Calculations on an individual tungsten atom adsorbed on Si(110) whose outermost atoms are each terminated by one hydrogen atom (not restricted to non-reactive adsorption) with HSE06+D3(BJ)//r2SCAN+rVV10 (remark: the same calculation in r2SCAN+rVV10 missed its lab check; it reacts with the surface, and a lower structure may well be missing) yield a binding energy relative to the free atom (positive = bound) of 4.77 eV. With RPBE, we obtain for an individual Mn adatom on the TiN(111) slab whose next-layer N sites are saturated with adsorbed NH (before reaction with the surface) (remark: the same calculation in r2SCAN+rVV10 missed its lab check; an idealized termination) a binding energy relative to the free atom (positive = bound) of 1.54 eV.